DFT results

Task: estimate the DFT-PBEsol result for GaLa3 (P4/mmm, #123).
Answer: Debye temperature from elastic constants 168.2 K

Task: estimate the vdW-DF-cx result for Sc8AsP3Te4 (R-3m, #166) (keeping the Sc8AsP3Se4 lattice).
Answer: density of states N(E) averaged over approximately EF ± 0.4 eV 0.392 states/eV per atom

Q: What does DFT-PBEsol give for Fe2Co5Ni5 (C2/m) (-1% biaxial strain in the (010) plane)?
A: The density of states N(E) averaged over approximately EF ± 0.4 eV is 1.052 states/eV per atom, the spin polarization near EF is -53.75 %, the largest on-site spin moment is 2.633 Bohr magnetons, the E_strained − E_unstrained is 1.913 meV per atom and the mean in-plane stress (negative in compression) is -3.068 GPa.

Q: What does HISS give for hexagonal diamond silicon (P63/mmc, #194) (shear strain of +0.75% between the [0001] and [1-100] directions) (remark: doubtful)?
A: The electron effective mass m* is 0.26 m_0.
In experiments on unstrained Si (phase not stated), the electron mass is 0.19 m_e (light electrons (smaller of two masses)).

Q: What does DFT-PBEsol give for germanium carbide (GeC) (R3m, #160)?
A: The hole effective mass (harmonic mean over directions) is 0.453 m_0.

Task: estimate the PET-MAD-S 1.6 (machine-learned potential) result for ordered ZnGa0.5Al0.5 (C2/m, #12).
Answer: mean atomic volume 15.5 Å3/atom

Q: What does PET-OMat-S (machine-learned potential) give for ZrRh6Ga (P4/mmm)?
A: The mean atomic volume is 14.9 Å3/atom.

Task: estimate the r²SCAN-L result for In2Ag3 (P-3m1, #164).
Answer: density of states N(E) averaged over approximately EF ± 0.2 eV 0.266 states/eV per atom

Q: What does PET-OMat-S (machine-learned potential) give for Al3MoTi4 (P4/mmm, #123)?
A: The B0 is 119 GPa.

Task: estimate the vdW-DF3-opt2 result for B4NP2As (Pmm2, #25) (at a pressure of 2 GPa).
Answer: mean atomic volume 13.7 Å3/atom

Q: What does DFT-HSE06 give for Cu2ZnGeSTe3 (Cm) (-1.2% biaxial strain in the (001) plane) (remark: doubtful)?
A: The theoretical electronic band gap is 0.49 eV.

Task: estimate the r²SCAN-L result for Pd5YMgAsP (P4mm, #99).
Answer: theoretical electronic band gap 0.00 eV

Q: What does DFT (LDA) give for MnLiAs (P4/nmm, #129) (+1% (100) biaxial strain, out-of-plane dimension fixed)?
A: The net magnetization is 0.00 μB per atom.

Task: estimate the PET-OMAD-S (machine-learned potential) result for inverse perovskite Ba3GeO (Pnma, #62).
Answer: mean atomic volume 30.0 Å3/atom

Q: What does PET-OMat-S+D3(BJ) (machine-learned potential) give for RuNbLiSi (F-43m, #216)?
A: The polycrystalline longitudinal sound velocity is 6.802 km s⁻¹, the S-wave velocity of the polycrystalline material is 3.812 km s⁻¹ and the Debye temperature from elastic constants is 532.5 K.

Q: What does DFT-HSE06 give for vanadyl dichloride (VOCl2) (C2/m, #12) (keeping the NbOCl2 lattice)?
A: The largest on-site spin moment is 1.137 Bohr magnetons.

Q: What does WC give for Cu3Ir2Mo3 (R32, #155)?
A: The density of states N(E) averaged over approximately EF ± 0.2 eV is 0.718 states/eV per atom.

Q: What does DFT-PBEsol give for In2Lu6O (Fm-3m, #225)?
A: The density of states N(E) averaged over approximately EF ± 0.2 eV is 0.847 states/eV per atom.

Task: estimate the HSE06+D3 result for C8H10 (Pbca) (-4.5% biaxial strain in the (100) plane).
Answer: theoretical electronic band gap 6.99 eV

Q: What does DFT-HSE06 give for In7Te10 (R32, #155) (at a pressure of 1.5 GPa)?
A: The theoretical electronic band gap is 1.76 eV.

Q: What does DFT-r2SCAN give for AgTa5 (C2/m, #12)?
A: The crystallographic density Dx is 15.64 g/cm³, the average nearest-neighbor distance is 2.827 angstrom, the a is 10.40 angstrom, the unit-cell edge length b is 3.428 angstrom, the unit cell dimension c is 6.361 angstrom and the β (conventional cell) is 108.5 degrees.

Q: What does SevenNet-l3i5 (machine-learned potential) give for CoFe5Mn2 (P3m1, #156)?
A: The elastic stiffness coefficient c44 is 92.84 GPa, the Poisson's ratio (Voigt–Reuss–Hill average) is 0.293, the polycrystalline longitudinal sound velocity is 6.503 km s⁻¹, the S-wave velocity of the polycrystalline material is 3.519 km s⁻¹ and the Debye temperature from elastic constants is 527.0 K.

Q: What does DFT-PBEsol give for Fe3As2O8 (P-1)?
A: The mean atomic volume is 12.3 Å3/atom.

Q: What does LDA (VWN) give for SnPb3Se2Te2 (P4/mmm, #123)?
A: The theoretical electronic band gap is 0.00 eV.